Crystal & Space group & System & Functional & Remark & Result \\
\hline
Hf$_7$ZrO$_{16}$ & P1, no. 1 & Zr$_{\mathrm{Hf}}$, Wyckoff 1a (0.02, 0.02, 0.5), at the chemical potential limit that most favors the defect & r2SCAN with HSE06 band edges & further charges may be stable & formation energy (charge 0, Fermi level at VBM) -0.01 eV \\
rhombohedral yttrium oxyfluoride & - & W$_{\mathrm{i}}$, in the growth limit that most favours this defect & r2SCAN with HSE06 band edges & further charges may be stable & formation energy (charge 0, Fermi level at VBM) 8.66 eV \\
Bi$_6$SeO$_{12}$ & R-3, no. 148 & Bi$_{\mathrm{i}}$, assuming phase equilibrium with the bulk decomposition products & r2SCAN with HSE06 band edges & further charges may be stable & formation energy (charge +3, Fermi level at VBM) -0.88 eV; formation energy (charge +2, Fermi level at VBM) 0.03 eV; formation energy (charge +1, Fermi level at VBM) 1.06 eV \\
NiAs-type barium oxide & P6$_3$/mmc, no. 194 & H$_{\mathrm{i}}$, in the growth limit that most favours this defect & r2SCAN with HSE06 band edges & further charges may be stable & formation energy (charge +1, Fermi level at VBM) -1.29 eV \\
samarium oxyfluoride & R-3m, no. 166 & V$_{\mathrm{F}}$, in the growth limit that most favours this defect & r2SCAN with HSE06 band edges & further charges may be stable & formation energy (charge 0, Fermi level at VBM) 0.55 eV \\
double perovskite Ba2MgWO6 & Fm-3m & Ba on Mg's site, in the growth that favours it most & r2SCAN with HSE06 band edges & - & formation energy (charge +1, Fermi level at VBM) 2.35 eV; formation energy (charge 0, Fermi level at VBM) 3.54 eV \\
silver metasilicate & P2$_1$2$_1$2$_1$, no. 19 & As$_{\mathrm{Si}}$, assuming phase equilibrium with the bulk decomposition products & r2SCAN with HSE06 band edges & - & formation energy (charge +1, Fermi level at VBM) -0.08 eV \\
Ruddlesden–Popper Ba$_3$Sn$_2$O$_7$ & - & Ba$_{\mathrm{i}}$, in the growth limit that most favours this defect & r2SCAN with HSE06 band edges & further charges may be stable & formation energy (charge +2, Fermi level at VBM) -0.57 eV; formation energy (charge +1, Fermi level at VBM) 2.90 eV; formation energy (charge 0, Fermi level at VBM) 6.42 eV \\
Ba$_4$Nb$_2$O$_9$ & P6$_3$/m, no. 176 & Ti$_{\mathrm{Nb}}$, in the growth limit that most favours this defect & r2SCAN with HSE06 band edges & - & formation energy (charge 0, Fermi level at VBM) 1.40 eV; formation energy (charge -1, Fermi level at VBM) 2.82 eV \\
aragonite-type strontium carbonate & - & Cu$_{\mathrm{i}}$, in the growth limit that most favours this defect & r2SCAN with HSE06 band edges & further charges may be stable & formation energy (charge +2, Fermi level at VBM) -1.52 eV; formation energy (charge +1, Fermi level at VBM) -0.54 eV \\
ZrSiO4 & I41/amd & Gd on Zr's site, in the growth that favours it most & r2SCAN with HSE06 band edges & further charges may be stable & formation energy (charge +1, Fermi level at VBM) 2.55 eV; formation energy (charge 0, Fermi level at VBM) 2.36 eV; formation energy (charge -1, Fermi level at VBM) 3.16 eV \\
CH10AlFN2O6P2 & Cmcm & S on F's site, in equilibrium with the phases into which the crystal would decompose & r2SCAN+rVV10 with HSE06 band edges & - & formation energy (charge +2, Fermi level at VBM) 0.08 eV \\
BaZn$_3$Sn$_4$O$_{12}$ & Im-3, no. 204 & Sn$_{\mathrm{Zn}}$, in the growth limit that most favours this defect & r2SCAN with HSE06 band edges & further charges may be stable & formation energy (charge 0, Fermi level at VBM) 0.53 eV \\
niobium dioxide & P2$_1$/c, no. 14 & F$_{\mathrm{O}}$, Wyckoff site 4e at 0.4, 0.2, 0.61, growth conditions giving the lowest defect formation energy & r2SCAN with HSE06 band edges & further charges may be stable & formation energy (charge +1, Fermi level at VBM) -0.59 eV; formation energy (charge 0, Fermi level at VBM) 0.58 eV \\
K2Au2SnS4 & P-1 & Mn on Sn's site, in the growth that favours it most & r2SCAN+rVV10 with HSE06 band edges & - & formation energy (charge +1, Fermi level at VBM) 0.31 eV; formation energy (charge 0, Fermi level at VBM) 0.92 eV \\
Ba$_3$Te$_2$O$_9$ & P6$_3$/mmc, no. 194 & La$_{\mathrm{Ba}}$, Wyckoff position 2c at (1/3, 2/3, 0.25), chemical potential limit giving the lowest defect formation energy & r2SCAN with HSE06 band edges & - & formation energy (charge +1, Fermi level at VBM) -1.88 eV; formation energy (charge -1, Fermi level at VBM) 5.29 eV \\